Relaxed structures from a DFT study of Mo((CH3)3CN)2(N(CH3)2)2 adsorbed on Mo(321) precovered with 16.2 B per nm²

They can include metastable forms and reference structures, such as a clean host or a free molecule. Learned potentials proposed many of the starting structures, and made any amorphous part.

A slab (B27C12H30Mo100N4), relaxed in rev-vdW-DF2 with the first 45 atoms held:
173
Lattice="13.6343 0 0 -5.9991 12.2436 0 0 0 30" pbc="T T F"
Mo 0 0 6
Mo 2.363 1.36 6
Mo 4.727 2.721 6
Mo 7.09 4.081 6
Mo 9.453 5.442 6
Mo -1.818 6.802 6
Mo 0.545 8.162 6
Mo 2.909 9.523 6
Mo 5.272 10.883 6
Mo 9.271 0.291 6.841
Mo 11.635 1.652 6.841
Mo 0.364 3.012 6.841
Mo 2.727 4.373 6.841
Mo 5.09 5.733 6.841
Mo 7.453 7.093 6.841
Mo -3.818 8.454 6.841
Mo -1.454 9.814 6.841
Mo 0.909 11.175 6.841
Mo 4.908 0.583 7.683
Mo 7.272 1.943 7.683
Mo 9.635 3.304 7.683
Mo -1.636 4.664 7.683
Mo 0.727 6.025 7.683
Mo 3.09 7.385 7.683
Mo 5.454 8.745 7.683
Mo 7.817 10.106 7.683
Mo -3.454 11.466 7.683
Mo 0.545 0.875 8.525
Mo 2.909 2.235 8.525
Mo 5.272 3.595 8.525
Mo 7.635 4.956 8.525
Mo 9.998 6.316 8.525
Mo -1.272 7.677 8.525
Mo 1.091 9.037 8.525
Mo 3.454 10.397 8.525
Mo 5.817 11.758 8.525
Mo 9.817 1.166 9.366
Mo 12.18 2.526 9.366
Mo 0.909 3.887 9.366
Mo 3.272 5.247 9.366
Mo 5.636 6.608 9.366
Mo 7.999 7.968 9.366
Mo -3.272 9.328 9.366
Mo -0.909 10.689 9.366
Mo 1.454 12.049 9.366
Mo 6.005 9.606 10.145
Mo 3.094 0.126 10.197
Mo 5.446 1.459 10.217
Mo 7.812 2.812 10.193
Mo 10.2 4.197 10.194
Mo -1.077 5.565 10.222
Mo 1.282 6.914 10.234
Mo 3.632 8.25 10.203
Mo -5.248 10.978 10.151
Mo 12.374 0.438 11.01
Mo 8.2 5.843 11.041
Mo -3.094 7.203 11.032
Mo 1.104 1.786 11.065
Mo 3.461 3.134 11.115
Mo 5.803 4.474 11.052
Mo -0.692 8.605 11.095
Mo 1.678 9.934 11.1
Mo 4.016 11.295 11.06
Mo 8.031 0.657 11.905
Mo 10.373 2.05 11.879
Mo -0.914 3.458 11.896
Mo 1.483 4.75 11.933
Mo 6.204 7.444 11.885
Mo 8.573 8.844 11.93
Mo -2.712 10.234 11.877
Mo -0.377 11.605 11.935
Mo 3.838 6.123 11.966
Mo 6.604 10.49 12.518
Mo 8.467 3.687 12.631
Mo -0.487 6.463 12.707
Mo 4.377 9.153 12.705
Mo -4.728 11.848 12.663
Mo 3.633 1.041 12.821
Mo 6.057 2.375 12.752
Mo 10.81 5.096 12.767
Mo 1.968 7.855 12.86
Mo 12.775 1.297 13.522
Mo -2.628 8.06 13.523
Mo 6.289 5.232 13.632
Mo 8.66 6.563 13.625
Mo 2.171 10.776 13.621
Mo 4.663 12.026 13.617
Mo 1.401 2.485 13.692
Mo -0.127 9.387 13.69
Mo 3.794 3.865 13.912
Mo 8.5 1.386 14.267
Mo 10.754 2.771 14.328
Mo 6.671 8.136 14.319
Mo 1.804 5.558 14.366
Mo -2.431 10.859 14.364
Mo -0.015 12.223 14.403
Mo -0.458 4.249 14.454
Mo 4.2 6.77 14.526
Mo 8.539 9.835 14.524
B 7.301 3.287 14.568
B 0.754 7.441 14.634
B 3.126 8.872 14.593
B 6.898 11.565 14.601
B 8.065 4.723 14.728
B 5.717 10.235 14.724
B 0.685 0.128 14.816
B 2.281 0.538 14.777
B 4.828 1.916 14.782
B 5.659 3.392 14.835
B -1.582 6.188 14.804
B 3.971 10.313 14.82
B 9.625 4.81 14.88
B 3.116 2.049 15.031
B -0.834 7.722 15.088
B 4.748 8.837 15.107
B 3.918 0.563 15.22
B 6.524 1.968 15.152
B 11.188 4.776 15.228
B 10.344 6.342 15.184
B 9.456 7.832 15.338
B -1.607 9.144 15.436
B 5.151 4.907 15.546
B 2.236 3.57 15.62
B -3.266 9.223 15.561
B 0.04 6.248 15.761
B -2.481 7.718 15.808
Mo 3.413 5.491 16.854
H 0.234 1.924 16.979
N 2.286 3.855 17.04
N 5.414 4.761 17.051
H 6.479 6.588 17.102
H -0.331 3.589 17.236
N -0.052 6.355 17.236
H 1.316 7.933 17.231
H 4.73 2.765 17.323
H 7.479 5.114 17.262
H 3.073 9.483 17.402
H -1.662 5.013 17.549
H 2.508 1.226 17.636
H 6.483 3.008 17.59
C 6.525 5.592 17.551
C 0.19 2.745 17.709
C 5.48 3.448 17.73
H 5.615 8.619 17.707
C 0.467 7.574 17.82
H -0.306 8.376 17.848
H -2.021 6.726 17.912
N 3.537 6.89 17.931
C -1.232 5.935 17.96
C 1.601 3.155 18.151
C 2.374 1.872 18.515
C 3.038 9.278 18.481
H -0.405 2.411 18.573
H 6.468 5.658 18.647
C 5.331 8.387 18.744
H 5.299 3.596 18.806
C 3.84 8.004 18.832
H 1.993 9.219 18.801
H 3.357 2.101 18.948
H 0.801 7.39 18.855
H -1 5.777 19.027
H 3.494 10.133 19.003
H 1.043 5.017 19.121
H 5.976 7.589 19.128
H 1.796 1.31 19.264
C 1.566 4.084 19.367
H 5.506 9.284 19.357
H 2.589 4.343 19.683
H 1.057 3.594 20.209
C 3.517 7.558 20.269
H 2.457 7.285 20.366
H 4.125 6.684 20.545
H 3.734 8.372 20.977

A slab (B27C12H30Mo100N4), relaxed in rev-vdW-DF2 with the first 45 atoms held:
173
Lattice="13.6343 0 0 -5.9991 12.2436 0 0 0 30" pbc="T T F"
Mo 0 0 6
Mo 2.363 1.36 6
Mo 4.727 2.721 6
Mo 7.09 4.081 6
Mo 9.453 5.442 6
Mo -1.818 6.802 6
Mo 0.545 8.162 6
Mo 2.909 9.523 6
Mo 5.272 10.883 6
Mo 9.271 0.291 6.841
Mo 11.635 1.652 6.841
Mo 0.364 3.012 6.841
Mo 2.727 4.373 6.841
Mo 5.09 5.733 6.841
Mo 7.453 7.093 6.841
Mo -3.818 8.454 6.841
Mo -1.454 9.814 6.841
Mo 0.909 11.175 6.841
Mo 4.908 0.583 7.683
Mo 7.272 1.943 7.683
Mo 9.635 3.304 7.683
Mo -1.636 4.664 7.683
Mo 0.727 6.025 7.683
Mo 3.09 7.385 7.683
Mo 5.454 8.745 7.683
Mo 7.817 10.106 7.683
Mo -3.454 11.466 7.683
Mo 0.545 0.875 8.525
Mo 2.909 2.235 8.525
Mo 5.272 3.595 8.525
Mo 7.635 4.956 8.525
Mo 9.998 6.316 8.525
Mo -1.272 7.677 8.525
Mo 1.091 9.037 8.525
Mo 3.454 10.397 8.525
Mo 5.817 11.758 8.525
Mo 9.817 1.166 9.366
Mo 12.18 2.526 9.366
Mo 0.909 3.887 9.366
Mo 3.272 5.247 9.366
Mo 5.636 6.608 9.366
Mo 7.999 7.968 9.366
Mo -3.272 9.328 9.366
Mo -0.909 10.689 9.366
Mo 1.454 12.049 9.366
Mo 3.094 0.113 10.206
Mo 5.467 1.465 10.214
Mo 7.834 2.82 10.216
Mo 10.202 4.189 10.212
Mo -1.092 5.558 10.208
Mo 1.276 6.931 10.181
Mo 3.636 8.269 10.205
Mo 5.983 9.604 10.18
Mo -5.268 10.964 10.164
Mo 1.089 1.768 11.021
Mo 12.368 0.418 11.07
Mo 3.476 3.129 11.064
Mo 5.843 4.487 11.075
Mo 8.206 5.844 11.082
Mo -3.09 7.214 11.058
Mo -0.716 8.623 11.077
Mo 1.653 9.961 11.074
Mo 4.019 11.296 11.087
Mo 1.463 4.785 11.819
Mo 8.058 0.683 11.942
Mo 10.43 2.04 11.928
Mo -0.904 3.421 11.898
Mo 3.827 6.13 11.881
Mo 6.204 7.453 11.891
Mo 8.579 8.821 11.914
Mo -2.728 10.245 11.924
Mo -0.395 11.63 11.94
Mo 6.553 10.419 12.583
Mo -4.744 11.851 12.638
Mo 8.493 3.695 12.714
Mo -0.478 6.437 12.663
Mo 1.847 7.835 12.736
Mo 3.627 1.046 12.799
Mo 6.071 2.346 12.762
Mo 10.826 5.102 12.761
Mo 4.187 9.108 12.77
Mo 1.491 2.658 13.493
Mo 12.938 1.172 13.648
Mo 3.905 3.899 13.602
Mo 6.324 5.24 13.63
Mo -2.48 8.066 13.574
Mo -0.1 9.473 13.63
Mo 2.137 10.853 13.586
Mo 8.701 6.604 13.739
Mo 4.657 12.006 13.703
Mo 8.498 1.485 14.295
Mo 10.919 2.804 14.32
Mo 1.919 5.658 14.281
Mo 4.294 6.835 14.325
Mo 6.551 8.206 14.3
Mo 5.881 0.047 14.432
Mo -0.327 4.352 14.408
Mo 8.726 9.612 14.411
Mo -2.602 10.962 14.477
B 2.138 0.703 14.71
B 7.244 3.393 14.696
B 5.504 10.175 14.73
B 6.935 11.288 14.664
B 4.755 2.041 14.802
B 5.606 3.481 14.837
B 8.14 4.754 14.814
B 9.74 4.824 14.907
B -1.383 6.305 14.928
B 2.832 8.759 14.874
B 3.806 10.246 14.863
B -5.146 11.876 14.911
B 1.253 7.832 14.996
B 2.975 2.21 15.137
B 3.808 0.72 15.209
B 6.459 2.022 15.151
B -2.301 4.822 15.239
B 10.508 6.362 15.205
B -0.58 7.861 15.184
B 2.292 3.741 15.302
B 9.64 7.803 15.441
B -1.499 9.256 15.422
B 4.607 8.816 15.554
B -3.136 9.21 15.657
B 0.359 6.462 15.754
B -2.278 7.747 15.831
B 3.172 5.149 16.004
H 0.977 10.998 16.654
H 5.838 6.782 16.823
Mo 2.577 7.525 16.905
N 4.705 8.564 17.055
H 1.225 4.292 17.233
H 6.802 8.258 17.155
H 5.693 4.004 17.348
N 3.523 5.619 17.271
N 0.522 6.307 17.256
H 2.576 11.452 17.25
C 5.863 7.717 17.394
H -0.496 4.497 17.64
H 5.82 10.271 17.609
H 4.054 10.494 17.625
C 1.55 11.234 17.569
H 3.37 2.926 17.735
C 0.515 4.926 17.769
H -0.526 8.058 17.766
N 1.939 8.833 17.92
C 4.854 9.791 17.856
H 1.128 12.146 18.019
H -1.409 6.546 18.098
C -0.418 7.038 18.116
H -0.714 9.906 18.08
C 5.535 4.552 18.289
H 6.181 5.433 18.286
C 4.036 4.884 18.466
H 5.868 7.497 18.472
C 1.435 10.059 18.558
C 3.343 3.518 18.661
H 0.755 4.939 18.841
H 4.845 9.542 18.926
H 2.303 3.612 18.985
C -0.058 10.001 18.957
H 5.86 3.903 19.116
H -0.043 7.038 19.15
H 3.882 2.958 19.44
H -0.305 10.958 19.439
H 4.3 6.73 19.613
C 3.81 5.749 19.709
H -0.268 9.198 19.674
H 3.264 10.584 19.677
H 2.735 5.927 19.866
C 2.219 10.322 19.861
H 1.752 11.158 20.403
H 2.188 9.431 20.505
H 4.21 5.251 20.604

A slab (B27C12H30Mo100N4), relaxed in rev-vdW-DF2 with the first 45 atoms held:
173
Lattice="13.6343 0 0 -5.9991 12.2436 0 0 0 30" pbc="T T F"
Mo 0 0 6
Mo 2.363 1.36 6
Mo 4.727 2.721 6
Mo 7.09 4.081 6
Mo 9.453 5.442 6
Mo -1.818 6.802 6
Mo 0.545 8.162 6
Mo 2.909 9.523 6
Mo 5.272 10.883 6
Mo 9.271 0.291 6.841
Mo 11.635 1.652 6.841
Mo 0.364 3.012 6.841
Mo 2.727 4.373 6.841
Mo 5.09 5.733 6.841
Mo 7.453 7.093 6.841
Mo -3.818 8.454 6.841
Mo -1.454 9.814 6.841
Mo 0.909 11.175 6.841
Mo 4.908 0.583 7.683
Mo 7.272 1.943 7.683
Mo 9.635 3.304 7.683
Mo -1.636 4.664 7.683
Mo 0.727 6.025 7.683
Mo 3.09 7.385 7.683
Mo 5.454 8.745 7.683
Mo 7.817 10.106 7.683
Mo -3.454 11.466 7.683
Mo 0.545 0.875 8.525
Mo 2.909 2.235 8.525
Mo 5.272 3.595 8.525
Mo 7.635 4.956 8.525
Mo 9.998 6.316 8.525
Mo -1.272 7.677 8.525
Mo 1.091 9.037 8.525
Mo 3.454 10.397 8.525
Mo 5.817 11.758 8.525
Mo 9.817 1.166 9.366
Mo 12.18 2.526 9.366
Mo 0.909 3.887 9.366
Mo 3.272 5.247 9.366
Mo 5.636 6.608 9.366
Mo 7.999 7.968 9.366
Mo -3.272 9.328 9.366
Mo -0.909 10.689 9.366
Mo 1.454 12.049 9.366
Mo 3.093 0.116 10.189
Mo 5.462 1.469 10.232
Mo 7.804 2.826 10.214
Mo 10.19 4.199 10.211
Mo -1.083 5.562 10.223
Mo 1.269 6.908 10.219
Mo 3.644 8.267 10.182
Mo 6.013 9.607 10.157
Mo -5.247 10.974 10.153
Mo 12.366 0.441 11.011
Mo 1.093 1.78 11.041
Mo 3.461 3.112 11.082
Mo 5.812 4.472 11.101
Mo 8.2 5.845 11.079
Mo -3.079 7.191 11.054
Mo -0.689 8.598 11.102
Mo 1.679 9.953 11.07
Mo 4.017 11.319 11.055
Mo 8.019 0.695 11.916
Mo 10.357 2.071 11.887
Mo -0.917 3.464 11.914
Mo 1.48 4.747 11.921
Mo 3.844 6.129 11.912
Mo 6.213 7.452 11.912
Mo 8.596 8.83 11.939
Mo -2.702 10.2 11.869
Mo -0.376 11.603 11.917
Mo 6.607 10.496 12.534
Mo -4.715 11.837 12.642
Mo 8.434 3.715 12.702
Mo 1.99 7.871 12.745
Mo 4.358 9.197 12.695
Mo 3.636 0.978 12.758
Mo 6.036 2.38 12.845
Mo 10.811 5.101 12.79
Mo -0.431 6.46 12.768
Mo 12.765 1.267 13.51
Mo -2.573 8.053 13.563
Mo 2.159 10.822 13.573
Mo 4.633 12.057 13.626
Mo 1.396 2.41 13.662
Mo 3.813 3.788 13.704
Mo 6.245 5.258 13.728
Mo 8.663 6.605 13.716
Mo -0.066 9.383 13.667
Mo 8.485 1.463 14.304
Mo 10.736 2.768 14.347
Mo 1.944 5.479 14.312
Mo 4.242 6.853 14.332
Mo 6.677 8.238 14.32
Mo -2.325 10.872 14.322
Mo 5.994 0.029 14.363
Mo -0.477 4.146 14.467
Mo 8.688 9.847 14.478
B 0.903 7.472 14.567
B 3.068 8.901 14.551
B 6.871 11.535 14.627
B 2.318 0.45 14.748
B 7.227 3.358 14.673
B 5.621 10.297 14.732
B 0.669 0.111 14.793
B 4.81 1.896 14.791
B 8.056 4.757 14.801
B -1.572 6.168 14.821
B 3.897 10.344 14.825
B 3.113 1.989 14.93
B 9.632 4.823 14.902
B 5.568 3.488 15.082
B -0.713 7.7 15.13
B 4.702 8.883 15.093
B 0.084 6.182 15.162
B 6.489 2.004 15.254
B 11.197 4.756 15.273
B 10.39 6.35 15.258
B 9.541 7.866 15.388
B -1.502 9.137 15.438
B 4.716 4.975 15.504
B 3.884 0.534 15.585
B 2.092 3.399 15.601
B -3.152 9.241 15.578
B -2.388 7.728 15.857
H -0.456 2.874 16.901
H 6.174 0.222 17.007
Mo 4.311 2.954 16.995
N 2.298 3.356 17.027
N 4.661 5.213 16.99
N 4.077 0.58 17.108
H 2.687 5.97 17.052
H 6.279 6.575 17.089
H 6.745 4.859 17.274
H 0.374 5.276 17.298
H -0.836 11.006 17.289
H 3.965 7.18 17.365
H 2.007 0.511 17.519
H 0.428 1.485 17.543
C 5.983 5.606 17.528
C 3.654 6.134 17.54
C -0.718 12.079 17.527
H -3.16 11.19 17.662
C 0.103 2.506 17.779
C 2.931 0.031 17.853
C 1.273 3.448 18.113
C 0.679 4.862 18.27
N 5.224 2.837 18.496
H -0.597 2.468 18.628
H 7.872 2.713 18.64
H 5.905 5.708 18.615
H 3.559 5.966 18.625
H -0.554 12.183 18.606
H 1.379 5.555 18.752
H 3.069 0.191 18.933
H 7.298 1.058 18.936
H -0.219 4.797 18.904
H 2.261 2.024 19.449
C 7.367 2.062 19.369
C 1.907 3.061 19.452
C 5.98 2.634 19.717
H 2.761 3.718 19.673
H 6.903 4.613 19.953
H 4.98 0.731 20.215
H 7.986 2.007 20.278
H 1.165 3.172 20.257
C 6.176 3.972 20.465
H 5.221 4.51 20.563
C 5.208 1.7 20.673
H 4.261 2.166 20.98
H 6.559 3.764 21.474
H 5.814 1.518 21.573

A slab (B27Mo99), relaxed in rev-vdW-DF2 with the first 45 atoms held:
126
Lattice="13.6343 0 0 -5.9991 12.2436 0 0 0 30" pbc="T T F"
Mo 0 0 6
Mo 2.363 1.36 6
Mo 4.727 2.721 6
Mo 7.09 4.081 6
Mo 9.453 5.442 6
Mo -1.818 6.802 6
Mo 0.545 8.162 6
Mo 2.909 9.523 6
Mo 5.272 10.883 6
Mo 9.271 0.291 6.841
Mo 11.635 1.652 6.841
Mo 0.364 3.012 6.841
Mo 2.727 4.373 6.841
Mo 5.09 5.733 6.841
Mo 7.453 7.093 6.841
Mo -3.818 8.454 6.841
Mo -1.454 9.814 6.841
Mo 0.909 11.175 6.841
Mo 4.908 0.583 7.683
Mo 7.272 1.943 7.683
Mo 9.635 3.304 7.683
Mo -1.636 4.664 7.683
Mo 0.727 6.025 7.683
Mo 3.09 7.385 7.683
Mo 5.454 8.745 7.683
Mo 7.817 10.106 7.683
Mo -3.454 11.466 7.683
Mo 0.545 0.875 8.525
Mo 2.909 2.235 8.525
Mo 5.272 3.595 8.525
Mo 7.635 4.956 8.525
Mo 9.998 6.316 8.525
Mo -1.272 7.677 8.525
Mo 1.091 9.037 8.525
Mo 3.454 10.397 8.525
Mo 5.817 11.758 8.525
Mo 9.817 1.166 9.366
Mo 12.18 2.526 9.366
Mo 0.909 3.887 9.366
Mo 3.272 5.247 9.366
Mo 5.636 6.608 9.366
Mo 7.999 7.968 9.366
Mo -3.272 9.328 9.366
Mo -0.909 10.689 9.366
Mo 1.454 12.049 9.366
Mo 3.092 0.099 10.187
Mo 5.472 1.456 10.213
Mo 7.816 2.831 10.226
Mo 10.185 4.197 10.226
Mo -1.081 5.56 10.227
Mo 1.269 6.913 10.213
Mo 3.65 8.276 10.178
Mo 6.013 9.611 10.173
Mo -5.255 10.97 10.164
Mo 12.37 0.428 11.047
Mo 3.447 3.088 10.957
Mo 1.08 1.773 11.053
Mo 5.849 4.495 11.073
Mo 8.198 5.838 11.103
Mo -3.074 7.191 11.058
Mo -0.693 8.591 11.113
Mo 1.666 9.966 11.061
Mo 4.017 11.328 11.065
Mo 8.033 0.717 11.939
Mo 10.387 2.059 11.909
Mo -0.912 3.451 11.91
Mo 1.46 4.761 11.892
Mo 3.834 6.143 11.897
Mo 6.203 7.467 11.935
Mo 8.587 8.807 11.935
Mo -2.702 10.183 11.896
Mo -0.392 11.601 11.918
Mo 6.591 10.478 12.578
Mo -4.7 11.823 12.635
Mo 1.984 7.864 12.708
Mo 4.305 9.222 12.709
Mo 3.606 0.934 12.77
Mo 6.031 2.366 12.79
Mo 8.44 3.722 12.772
Mo 10.825 5.102 12.782
Mo -0.389 6.453 12.815
Mo 3.902 3.781 13.283
Mo 2.119 10.873 13.542
Mo 12.894 1.205 13.593
Mo 1.522 2.566 13.562
Mo -2.542 8.009 13.567
Mo -0.047 9.386 13.694
Mo 4.633 12.082 13.658
Mo 6.155 5.283 13.79
Mo 8.622 6.61 13.751
Mo 8.408 1.527 14.347
Mo 10.801 2.729 14.33
Mo 6.606 8.299 14.335
Mo 5.974 0.065 14.388
Mo -0.473 4.155 14.429
Mo 2.046 5.439 14.429
Mo 4.217 6.863 14.395
Mo -2.342 10.819 14.383
B 2.935 8.912 14.546
Mo 8.761 9.738 14.45
B 0.978 7.466 14.61
B 2.183 0.498 14.727
B 7.092 3.436 14.742
B 6.803 11.377 14.732
B 4.729 1.93 14.77
B 9.612 4.746 14.809
B 8.005 4.776 14.833
B 5.479 10.296 14.789
B 3.788 10.362 14.827
B -1.538 6.146 14.928
B -5.341 12.025 14.863
B 5.38 3.513 15.042
B -0.665 7.674 15.141
B 4.574 8.898 15.126
B 3.845 0.556 15.178
B 2.989 1.986 15.2
B 6.348 2.073 15.247
B 11.185 4.714 15.233
B 0.151 6.154 15.196
B 10.39 6.29 15.202
B 2.708 3.607 15.339
B 4.163 4.778 15.276
B 9.588 7.795 15.416
B -1.474 9.097 15.45
B -3.115 9.164 15.632
B -2.34 7.648 15.837
